First-principles data

According to PBEsol, a B atom occupying a Ga lattice site ($\mathrm{B_{Ga}}$) in α-gallium(III) oxide in R-3c (charge +4, B relaxed off the site) has a closest B···O contact distance among O atoms adjacent to B or to its site before relaxation of 1.41 Å, a 2nd shortest B–O distance, counting neighbors of B and of its unrelaxed position of 1.46 Å, a distance r(B–O) to the 3rd nearest of the O atoms adjacent to B or to its site before relaxation of 1.47 Å, a d(B–O) for the 4th closest O atom among the neighbours of B and of its initial site of 1.64 Å, a d(B–O) for the 5th closest O atom among the neighbours of B and of its initial site of 2.44 Å and a closest B···Ga contact distance among Ga atoms adjacent to B or to its site before relaxation of 2.44 Å.